First-principles data

Within SOGGA11, SnGe6C (Pm) is found to have a ΔEf of 0.28 eV atom⁻¹.
Cu2PbSTeSe (P21, No. 4) was studied in r2SCAN meta-GGA, where its calculated density equals 6.304 g/cc, its ⟨dNN⟩ equals 2.398 angstrom, its lattice parameter a equals 7.094 angstrom, its unit cell dimension b equals 6.820 angstrom and its conventional-cell β equals 119.4 °.
Within DFT (PBEsol), SrYCuSe3 (Cmcm, No. 63) (remark: without LO-TO splitting) is found to have a highest phonon wavenumber at q = 0 (without LO–TO splitting) of 208 1/cm.
Within mBEEF, V2CoSi2 (Immm, No. 71) is found to have a density of electronic states g(E) within roughly 0.2 eV on either side of the Fermi level of 0.736 states/eV per atom.